First-principles data

At the r²SCAN+rVV10 level, a free-standing Hf0.5Zr0.5O2 slab (parent phase: polar orthorhombic Pca21, orientation: (011), cation layers: 16) (clean slab, c as the polar axis, Hf layers alternating with Zr layers) (remark: this method missed its lab check; it may have no barrier to the lower form; only metastable) shows a (d_13,14 − d_bulk)/d_bulk for cation planes numbered from the +P face of -4.4 %, a (d_14,15 − d_bulk)/d_bulk for cation planes numbered from the +P face of 10.2 % and a (d_15,16 − d_bulk)/d_bulk for cation planes numbered from the +P face of -16.1 %.